[PET-OMAD-S (machine-learned potential)] HgLi3 (space group Fm-3m), (110) surface plane, slab thickness = 9.2 Å: surface energy = 0.55 J/m²
[AM05] Cd4S3Te (space group R-3m), (11-20) surface plane, slab thickness = 5.8 Å (remark: doubtful): work function = 4.80 eV
[PBEsol] PtPdSi2 (space group Cc): density of states within about 0.4 eV of the Fermi level = 0.262 states/eV per atom
[bond-order (force field)] ZnTe (space group F-43m), (110) surface plane, slab thickness = 15.3 Å: surface energy = 0.74 J/m²; vs experiment: surface energy 0.56 J/m² ((110) face, fracture energy, fracture experiments)
[r2SCAN+rVV10] In3GaSe2S2 (space group P3m1), phosphorus incorporated on the sulfur sublattice (site 2 of 2), substitution level 1/8 (remark: doubtful: the moment doesn't fit the electron count, so bands are partly filled on this k-mesh): computed widest gap near the Fermi level = 0.541 eV, computed gap between filled and empty levels = 0.000 eV
[PBEsol] Co2PBr (space group P-6m2), (11-20) surface plane, slab thickness = 8.0 Å: surface energy = 0.76 J/m²
[HSE06] In3PAsSb (space group Cm), (010) surface plane, slab thickness = 4.4 Å: computed band gap = 2.20 eV
[PBEsol] rock-salt NaCl (space group Fm-3m), (110) surface plane, slab thickness = 11.9 Å: electron affinity = 1.91 eV; vs experiment: NaCl (rock salt, Fm-3m): electron affinity 0.5 eV (single crystal, from lowering of Na work function at Na colloids in NaCl, photoconductivity versus photoemission threshold)